Computed values

1. first transition state in the wet etching of MoO₃ by F⁻(aq), modeled as Mo-O bond breaking in the MoO₂(OH)-OMoO₂OH cluster, 6 further explicit waters, etchant at 1 mol/L, a path on which the metal first binds the new group; at this point: Mo-F forms and H transfer: B3LYP-D4/C-PCM Mo-O distance (bond to the leaving group) 1.875 Å, magnitude of the imaginary frequency 370 cm-1, Mo-F distance (forming bond) 2.444 Å, angle between the forming bond and the bond to the leaving group 76 degrees
2. Mo-O cleavage TS with OH⁻ in water, MoO₂(OH)-OMoO₂OH cluster model of MoO₃, 6 further explicit waters, etchant at 1 mol/L, hydrolysis; at this point: Mo-O breaks: B3LYP-D4/C-PCM Mo-O distance (bond to the leaving group) 2.834 Å, magnitude of the imaginary frequency 43 cm-1
3. gaseous Mo(acac)3, name: tris(acetylacetonato)molybdenum: ωB97X-D3(BJ) Mo-O distance (center to ligand) 2.098 Å, smallest O-Mo-O angle 86 degrees, largest O-Mo-O angle 178 degrees
4. reactant complex of the gas-phase ligand exchange MoO2(acac)2 + AlCl3 → MoO2(acac)Cl + Al(acac)Cl2, singlet; acac: acetylacetonate: ωB97X-V Mo-O distance (bond that the reaction breaks) 1.94 Å, Mo-O Mayer bond order (bond that the reaction breaks) 1.16, Al-Cl distance (bond that the reaction breaks) 2.14 Å, Al-Cl Mayer bond order (bond that the reaction breaks) 1.05, Mo-Cl distance (bond that the reaction forms) 4.18 Å, Mo-Cl Mayer bond order (bond that the reaction forms) 0.00